When substitutional Cu on the Ni site at the Σ7(321)[-111] symmetric tilt grain boundary in CsCl-type NiAl (solute coverage 3.26 atoms/nm²) is calculated with r2SCAN + Landauer transport (remark: this method missed its lab check on pure metals' clean boundaries; may not be converged), the specific resistance added to the clean boundary's is 0.004 fΩ m², the specific resistance is 0.744 fΩ m², the mean electron reflection probability is 43.8 % and the Landauer conductance per area is 0.5884 ×10¹⁵ S/m².
We ran r2SCAN + Landauer transport on B at the Σ13 (510)[001] symmetric tilt grain boundary in bcc W (interstitial, 3.91 solute atoms per nm²) (remark: this method missed its lab check on pure metals' clean boundaries; may not be converged) and found that its specific resistance added to the clean boundary's is 0.23 fΩ m², its specific resistance is 1.02 fΩ m², its mean electron reflection probability is 47.2 % and its Landauer conductance per area is 0.4638 ×10¹⁵ S/m².
We ran LAK + Landauer transport on the Cu impurity in a Σ5(001) twist boundary of FCC Ir (dopant on Ir site, 2.71 dopant atoms/nm²) (remark: the same calculation in r2SCAN missed its lab check on pure metals' clean boundaries; may not be converged) and found that its specific resistance added to the clean boundary's is 0.155 fΩ m², its specific resistance is 0.779 fΩ m², its mean electron reflection probability is 60.8 % and its Landauer conductance per area is 0.7808 ×10¹⁵ S/m².
When the Mo-decorated Σ3(112)/[1-10] STGB in fcc-Cu (dopant on Cu site, 3.19 dopant atoms/nm²) is calculated with LDA + Landauer transport (remark: the same calculation in r2SCAN missed its lab check on pure metals' clean boundaries; what a magnetic solute adds depends strongly on the functional; the functionals differ on the solute's moment; may not be converged; its magnetic state is unsure), the specific resistance added to the clean boundary's is 0.999 fΩ m², the specific resistance is 1.10 fΩ m², the mean electron reflection probability is 55.4 % and the Landauer conductance per area is 0.5038 ×10¹⁵ S/m².
We ran PBEsol + Landauer transport on substitutional Ni (on Si) at the (113) twin interface in Strukturbericht C54 TiSi2 (2.79 solutes/nm², a < b < c setting) (remark: the same calculation in r2SCAN missed its lab check on pure metals' clean boundaries; the solute changed the boundary's structure; may not be converged) and found that its specific resistance added to the clean boundary's is -0.080 fΩ m², its specific resistance is 1.58 fΩ m², its mean electron reflection probability is 48.6 % and its Landauer conductance per area is 0.3084 ×10¹⁵ S/m².
When Ni substituting for Sc at the Σ3 (112)[1-10] symmetric tilt grain boundary in L12 Al3Sc (1.22 solute atoms per nm²) is calculated with PBEsol + Landauer transport (remark: the same calculation in r2SCAN missed its lab check on pure metals' clean boundaries; may not be converged), the specific resistance added to the clean boundary's is 0.26 fΩ m², the specific resistance is 2.00 fΩ m², the mean electron reflection probability is 53.0 % and the Landauer conductance per area is 0.2654 ×10¹⁵ S/m².